According to r2SCAN+rVV10, BaN2 in C2/c has a bulk modulus of 60 GPa. According to r2SCAN, AgVN<sub>2</sub> in I-42d, tetragonal has a G-modulus of 37 GPa and a Young's modulus of 103 GPa. According to PBE0, CuAl7W12O48 in P1 has a theoretical VBM–CBM gap of 3.24 eV. According to r2SCAN, Th<sub>3</sub>NiSi<sub>2</sub> in Pnma, orthorhombic has a magnetic moment per atom of 0.00 μB/atom.